First-principles data

When an O atom (bonded to 4 In at 2.09 to 2.23 Å) in amorphous In2O3 (defect-free, quenched sample 3) is calculated with r2SCAN with semicore states (remark: such values missed their lab check; a learned potential made the glass), the quadrupole coupling C_Q of ¹⁷O is -1.67 MHz.
We ran RPBE + harmonic transition-state theory on rescaled r2SCAN geometries and vibrations on C hopping between interstitial positions in titanium trialuminide (TiAl<sub>3</sub>) [I4/mmm] (in the slowest direction, nearly isotropic) (remark: not checked against measurements) and found that its log10 of the diffusivity in m²/s (100 °C) is -32.8, its log10 of the diffusivity in m²/s (400 °C) is -20.7, its log10 of the diffusivity in m²/s (800 °C) is -15.0, its activation energy of diffusion (Arrhenius slope at 400 °C) is 2.02 eV and its log10 of the diffusion prefactor D0 in m²/s (400 °C) is -5.5.
When gaseous SnF4(NHMe2) (name: (dimethylamine)tetrafluorotin) is calculated with B2GP-PLYP-D3(BJ)//ωB97X-D3(BJ) (remark: not checked against measurements), the vertical ionization energy is 11.93 eV, the adiabatic ionization energy (the cation is in loosely held pieces) is 9.28 eV, the vertical electron affinity is 0.15 eV, the adiabatic electron affinity is 1.40 eV and the anion vertical detachment energy is 3.25 eV.
We ran transition-state theory on optB88-vdW//r2SCAN+rVV10 on the reaction [CH3S]* + HfCp(NMe2)3 → NMe2* + [CH3S]Hf(C5H5)(NMe2)2 (HfCp(NMe2)3 = (cyclopentadienyl)tris(dimethylamido)hafnium) at a full inhibitor layer of methanethiol (bound by MeSH → CH3S* + ½ H2; 6.3 per nm²), less one molecule per cell, on bare Ru(0001) surface (1.57 nm² cell, gas at 10 Pa) (remark: not checked against measurements; an unconfirmed saddle; the separated products may be too high; with estimated vibrations) and found that its log10 of the net rate per site in s⁻¹, ignoring competing reactions (150 °C) is -25.2, its log10 of the net rate per site in s⁻¹, ignoring competing reactions (250 °C) is -21.7 and its log10 of the net rate per site in s⁻¹, ignoring competing reactions (350 °C) is -19.3.
When Ru→Al substitution (Ru in place of Al) at the Σ3 (112)[1-10] symmetric tilt GB in CsCl-structure NiAl (substituting for Al 1.3 Å from the boundary plane, one solute atom per 0.80 nm²) is calculated with DFT (r2SCAN) (remark: not checked against measurements; a lower, rearranged form isn't counted), the segregation energy from a substitutional site in bulk NiAl (negative if bound) is -0.54 eV.
When the initial uptake of bis(cyclopentadienyl)dimethylhafnium after the inhibitor acetic acid (100 Pa; a layer with a one-molecule gap in each cell wherever it stays) on bare W(110) versus amorphous Si3N4 with 4.3 NH2 and 4.3 NH per nm² (precursor at 10 Pa) is calculated with transition-state theory on rev-vdW-DF2//r2SCAN+rVV10 (no better than guessing on published processes) (remark: this method missed its lab check on sticking probabilities; first steps on ideal surfaces, not a film's selectivity; one patch of a glass that a learned potential made; the slab has a lower form; this approach missed its lab check on selectivity; uptake on Si3N4 may be too low; uptake on W(110) may be too low), the log10 of the uptake rate on W(110) over that on Si3N4 (150 °C) is -32.4, the log10 of the uptake rate on W(110) over that on Si3N4 (250 °C) is -26.3 and the log10 of the uptake rate on W(110) over that on Si3N4 (350 °C) is -22.2.
We ran HSE06 on r2SCAN+rVV10 geometries on a free-standing (100) film of 6 cation layers cut from polar orthorhombic (Pca21) ZrO2 (polar axis c, at +3% biaxial strain, bare) (remark: not checked against measurements; it may have no barrier to the lower form; only metastable; the k-mesh can miss a band edge) and found that its ionisation energy (face with the higher vacuum level) is 8.05 eV, its ionisation energy (face with the lower vacuum level) is 7.90 eV, its electron affinity (face with the higher vacuum level) is 3.04 eV, its electron affinity (face with the lower vacuum level) is 2.90 eV and its computed band gap (counting any surface states) is 5.00 eV.
We ran r2SCAN+rVV10 on the reaction [C6H4N3]* + HfCp(NMe2)3 → NMe2* + [C6H4N3]Hf(C5H5)(NMe2)2 (HfCp(NMe2)3 = (cyclopentadienyl)tris(dimethylamido)hafnium) at a full inhibitor layer of benzotriazole (bound by benzotriazole + OH* → C6H4N3* + H2O; 2.1 per nm²), less one molecule per cell, on amorphous SiO2 with 4.1 OH per nm² (1.45 nm² cell) (remark: not checked against measurements; one patch of a glass that a learned potential made; the reference layer relaxed to a lower form; the slab has a lower form) and found that its reaction energy (from the separated reactants to the adsorbed products) is -1.40 eV and its reaction energy (from the separated reactants to the separated products) is -0.42 eV.
When the etch step (*Si)2(*SiH)Ge(OH) + H2O(g) → (*Si)2Ge(OH)2 + *SiH2 (H2O breaking the Ge-Si dimer bond) on Si0.5Ge0.5(100)-(2×1), with one H on each dimer atom (at the Ge that starts bonded to O at 1.81, Si at 2.40, Si at 2.42 and Si at 2.46 Å, whose 2.46 Å bond breaks, 1.22 nm² cell) is calculated with r2SCAN+rVV10 (remark: not checked against measurements; one random arrangement of the alloy), the adsorption energy before reaction (negative if bound) is -0.52 eV and the reaction energy (from the separated reactants to the product) is -0.37 eV.
When a Zn atom (bonded to 4 O; 3.87 Å from the defect) at an O vacancy holding one H (charge -1; as H on metal; the missing O was bonded to 4 In; nearest metals In at 1.9 Å, In at 2.2 Å, In at 2.3 Å, In at 2.7 Å and Zn at 2.9 Å) in amorphous In-Zn-O with In:Zn = 1:2 is calculated with LAK on r2SCAN geometries (remark: such values missed their lab check; a learned potential made the glass; it may ionize in a larger cell; metals trap two of the electrons, and in HSE06 such forms are almost never as stable as charge +1), the quadrupole coupling C_Q of ⁶⁷Zn is -17.2 MHz.
When the gas-phase dissociative ionization e⁻ + nHexNH2 → CH3CH2CH2CH2CH2 + CH2NH2⁺ + 2 e⁻ (parent molecule: hexylamine) is calculated with PBE0-D3(BJ)//ωB97X-D3(BJ), the thermochemical threshold energy at 0 K is 9.70 eV.
We ran B2GP-PLYP-D3(BJ)//ωB97X-D3(BJ) on the splitting of a free RuH<sub>2</sub>Cl molecule into neutral RuH<sub>2</sub> and Cl fragments (remark: not checked against measurements; a species has a lower, rearranged form) and found that its bond dissociation energy at 0 K is 3.41 eV.
When a Mg dopant on an Al site (Mg<sub>Al</sub>) in corundum (alumina) (in its lowest form at each charge) is calculated with DFT (r2SCAN) (remark: not checked against measurements), the relaxation volume (charge -1, Fermi level at the valence band top) is 4.5 Å³, the relaxation volume (charge -1, Fermi level at the conduction band bottom) is -3.5 Å³, the slope of the formation energy with tensile biaxial strain in the (001) plane (charge -1, Fermi level at the valence band top) is -205 meV/% and the slope of the formation energy with tensile strain under uniaxial stress along [100] (charge -1, Fermi level at the valence band top) is -72 meV/%.
We ran DD-PBE0 on HSE06 geometries on a vacant Ga site (Va<sub>Ga</sub>) in zinc-blende gallium arsenide (charge -1, spin 1, about C3v symmetry, nucleus: Ga with 4 As at 2.45 to 2.46 Å, 4.86 Å from the atom with the most spin, mean of 3 alike) (remark: probably depends on the cell's size; the isotropic part lacks core polarization) and found that its isotropic ⁶⁹Ga hyperfine coupling a is -6.07 MHz and its axial ⁶⁹Ga hyperfine coupling b (A∥ = a + 2b) is -0.14 MHz.
When Pb on Mg's site in MgO [Fm-3m] (in its lowest form at each charge) is calculated with hybrid DFT (HSE06) (remark: not checked against measurements), the isotropic principal value of the elastic dipole (positive if it expands the crystal) (charge 0) is 21.1 eV.
When TiO<sub>2</sub> in its anatase form ((001) film clamped to the lattice of LaNiO3, space group I41/amd) is calculated with DD-PBE0 on r2SCAN+rVV10 geometries (remark: not checked against measurements), the computed band gap is 3.41 eV.
We ran r2SCAN+rVV10 on a coherent, periodic multilayer of rock-salt-type MgO and BeO with layers parallel to (001) (3 and 1 cation planes in turn, stress-free, space group P21, pseudocubic axes a ≤ b) (remark: not checked against measurements; functionals give different space groups) and found that its lattice constant a is 4.198 Å, its lattice constant b is 4.210 Å, its lattice constant c is 4.053 Å, its volume per formula unit is 17.91 Å³ and its largest deviation of a cell angle from 90° is 1.0 degrees.
We ran DFT (r2SCAN) on an In atom (neighbours O at 2.07, 2.15, 2.16 and 2.44 Å; nearest metal Ga at 3.32 Å; 2.15 Å from the defect) with the most spin in its sphere at an O vacancy (charge +1; the missing O was bonded to 2 In and 1 Ga; nearest metals In at 2.1 Å, In at 2.3 Å, Ga at 3.3 Å, In at 3.4 Å and In at 3.6 Å) in amorphous In-Ga-O with In:Ga = 1:1 (remark: a learned potential made the glass; it may ionize in a larger cell; this form is never the stable one in HSE06) and found that its net s spin on the atom (in its PAW sphere) is 0.147 electrons, its net p spin on the atom (in its PAW sphere) is 0.062 electrons and its net d spin on the atom (in its PAW sphere) is -0.002 electrons.
When oxygen interstitial (O_i) in a-In-Ga-Zn-O with In:Ga:Zn = 10:1:1 (at a site where it rests at charge 0 as a peroxide ion, with O bonded to In at 2.09 Å, In at 2.24 Å, and O bonded to Zn at 2.06 Å, In at 2.14 Å, Fermi level at the conduction band minimum, against ½O2) is calculated with HSE06 (relaxed in HSE06) (remark: a learned potential made the glass; not checked against measurements, and a related check on crystals missed; one site in one model), the formation energy (charge 0) is 0.79 eV and the formation energy (charge -2) is -0.82 eV.
We ran RPBE on rescaled rev-vdW-DF2 geometries on I_Si in the topmost plane of tetragonal MoSi<sub>2</sub>(112) (Si termination) (I relaxes off the site) (remark: the same calculation in rev-vdW-DF2 missed its lab check on pure metals) and found that its substitution energy (I taken from gaseous HI minus ½ H2, Si returned to solid Si) is -0.11 eV and its segregation energy (from the like site 4.4 Å deep, negative if this site is favored) is -4.50 eV.
We ran a collision-limit estimate on CCSD(T)//PBE0-D3(BJ) on the gas-phase reaction BiMe2(OH) → BiMe2 + OH (remark: not checked against measurements) and found that its log10 of an upper bound on the high-pressure rate constant in s⁻¹ (200 °C) is -16.2, its log10 of an upper bound on the high-pressure rate constant in s⁻¹ (300 °C) is -10.3 and its log10 of an upper bound on the high-pressure rate constant in s⁻¹ (400 °C) is -6.2.
When a single Ir adatom at an A step (with a square microfacet), with Si in every second site of its edge, of Ir(111) is calculated with transition-state theory on RPBE with r2SCAN+rVV10's prefactor (remark: the same calculation in r2SCAN+rVV10 missed its lab check on barriers; the added element's arrangement is assumed; the prefactor is assumed, and may be tenfold off), the rate per path of descending the step by a hop (25 °C) is 4.5e+08 s⁻¹, the rate per path of descending the step by a hop (100 °C) is 2.6e+09 s⁻¹, the rate per path of descending the step by a hop (250 °C) is 2e+10 s⁻¹ and the rate per path of descending the step by a hop (400 °C) is 6.2e+10 s⁻¹.
When a Pt dopant on a Ga site (Pt<sub>Ga</sub>) in wurtzite gallium nitride [P6<sub>3</sub>mc] (net spin 3 μB at charge 0 and 2 μB at charge -1) is calculated with HISS (remark: this method missed its lab check), the transition level above valence band (0/-1) is 2.72 eV and the transition level below conduction band (0/-1) is 1.34 eV.
When one impact of a neutral 50 eV Ar atom on bare W(110) (incident along the normal, aimed at a point 0.1 Å from the highest W atom, on a line that passes 0.10 Å from W at the top and 1.48 Å from W 2.1 Å below the top, slab at 0 K, depths below the host's highest atom, negative above it) is calculated with r2SCAN molecular dynamics (remark: one trajectory, not a mean), the distance from the projectile to its nearest atom (at 27.1 fs) is 1.79 Å, the distance from the projectile to its nearest atom (at 33.6 fs) is 2.78 Å, the distance from the projectile to its nearest atom (at 39.7 fs) is 3.71 Å, the distance from the projectile to its nearest atom (at 45.8 fs) is 4.21 Å and the distance from the projectile to its nearest atom (at 51.8 fs) is 4.72 Å.